Computed values

MoSi31 (molybdenum silicide) (#8) by r²SCAN => volume 20.3 Å³ per atom
Mg2MnPd5 intermetallic (#55), (201) slab by r²SCAN (remark: on (201), S next to Mn and Pd, H to Pd, at a higher saddle than the lowest, with the bond at 1.62 Å) => transition-state energy for splitting H2S in r2SCAN -0.327 eV
ZnTiNb2O8 (zinc titanium niobium oxide) (#3), (10-1) slab by r²SCAN => surface energy 1.10 J/m²
La2B4O9 (#2) by HSE06, of the electrons alone, at long wavelengths => birefringence 0.045, refractive index 1.824